Computed values

compound; space group; case; method; result
alpha-quartz silicon dioxide; P3_221; complex of interstitial Na and a Zr substitutional on Si, defect charge of +1; DFT (r2SCAN); "Bader charge of O (one atom 1.4 Å from the defect's centre) -1.48 e; Bader charge of O (one atom 1.5 Å from the defect's centre) -1.49 e; Bader charge of Si (one atom 2.8 Å from the defect's centre) 3.24 e; Bader charge of O (one atom 2.9 Å from the defect's centre) -1.44 e; Bader charge of O (one atom 3.1 Å from the defect's centre) -1.44 e; Bader charge of O (one atom 3.3 Å from the defect's centre) -1.64 e"
beta-Ga2O3; C2/m; Cl on O's site next to N on O's site, charge 0, on the O site with 3 Ga at 1.84 to 1.94 Å and the O site with 4 Ga at 1.87 to 2.07 Å; DFT (r2SCAN); "Bader charge of O (mean over 4 atoms 3.8 Å from the defect's centre) -1.30 e; Bader charge of O (mean over 2 atoms 3.9 Å from the defect's centre) -1.28 e; Bader charge of O (one atom 4.4 Å from the defect's centre) -1.30 e"